First-principles data

formula & symmetry & case & method & remark & result \\
\hline
Cs2AgYF6 & Fm-3m & neutral Y vacancy, 40-atom cell & MS2 & doubtful: the moment doesn't fit the electron count, so bands are partly filled on this k-mesh & total spin magnetic moment of the cell 2.826 Bohr magnetons; largest local spin magnetic moment μ_spin 0.586 Bohr magnetons \\
Sc3InAlN5 & Imm2 & neutral Sc vacancy (site 3 of 3), 30-atom cell & PBE & doubtful & total spin magnetic moment of the cell 0.243 Bohr magnetons; largest local spin magnetic moment μ_spin 0.061 Bohr magnetons \\
6H-SiC & P63mc & N dopant on a C site (site 3 of 3), 4.17% N doping & WC & doubtful & total spin magnetic moment of the cell 0.296 Bohr magnetons; largest local spin magnetic moment μ_spin 0.032 Bohr magnetons \\
Ga2AlPAs2 & Imm2 & neutral P vacancy, 30-atom cell & r2SCAN & doubtful & total spin magnetic moment of the cell 0.332 Bohr magnetons; largest local spin magnetic moment μ_spin 0.038 Bohr magnetons \\
VW2NbS8 & Pmm2 & neutral vanadium-on-W antisite (site 2 of 2), cell size N_atoms = 24 & HSE06 & - & total spin magnetic moment of the cell 4.789 Bohr magnetons; largest local spin magnetic moment μ_spin 1.240 Bohr magnetons \\
CaZn3O4 & Amm2 & N dopant on an O site (next to 2 Ca and 2 Zn), 12.5% N doping & PBEsol & - & total spin magnetic moment of the cell 1 Bohr magnetons; largest local spin magnetic moment μ_spin 0.571 Bohr magnetons \\
Tl2Ga2Se3Te & P3m1 & Hg dopant on a Tl site (next to 3 Se and 1 Tl), 1 in every 8 substituted & HSE06 & doubtful & total spin magnetic moment of the cell 0.000 Bohr magnetons; largest local spin magnetic moment μ_spin 0.000 Bohr magnetons \\
zinc-blende GaAs & F-43m & Fe substituting for Ga, 1 in 27 & PBE & doubtful: the moment doesn't fit the electron count, so bands are partly filled on this k-mesh & total spin magnetic moment of the cell 4.25 Bohr magnetons; largest local spin magnetic moment μ_spin 3.064 Bohr magnetons \\
rock-salt PbSe & Fm-3m & neutral Se-on-Pb antisite, cell size N_atoms = 32 & PBE0 & doubtful & total spin magnetic moment of the cell 2 Bohr magnetons \\
ZrSe2 & P21/c & Nb substituting for Zr, 12.5% Nb & r2SCAN & - & total spin magnetic moment of the cell 1 Bohr magnetons; largest local spin magnetic moment μ_spin 0.650 Bohr magnetons \\
FeOF & Pmn21 & neutral missing F atom, cell size N_atoms = 24 & PW91 & - & total spin magnetic moment of the cell 0.936 Bohr magnetons; largest local spin magnetic moment μ_spin 3.513 Bohr magnetons \\
Mg6CdO7 & R-3m & Cl substituting for O (site 1 of 4), 4.76% Cl & r2SCAN & doubtful & total spin magnetic moment of the cell 0.125 Bohr magnetons; largest local spin magnetic moment μ_spin 0.010 Bohr magnetons \\
SnGe2Si3N8 & Pm & neutral missing Si atom (site 3 of 3), cell size N_atoms = 28 & PBE+D3(BJ) & - & total spin magnetic moment of the cell 4 Bohr magnetons; largest local spin magnetic moment μ_spin 0.981 Bohr magnetons \\
Ca2ZnN2 & I4/mmm & neutral missing N atom, cell size N_atoms = 25 & SCAN & - & total spin magnetic moment of the cell 0.996 Bohr magnetons; largest local spin magnetic moment μ_spin 0.037 Bohr magnetons \\
TlI & Fm-3m & Te dopant on an I site, 1 in every 16 substituted & PBEsol & doubtful & total spin magnetic moment of the cell 0.200 Bohr magnetons; largest local spin magnetic moment μ_spin 0.056 Bohr magnetons \\
ordered Ge2.5Si0.5N4 & I-4 & neutral missing Ge atom (site 1 of 2), cell size N_atoms = 28 & PBE & - & total spin magnetic moment of the cell 4 Bohr magnetons; largest local spin magnetic moment μ_spin 0.787 Bohr magnetons \\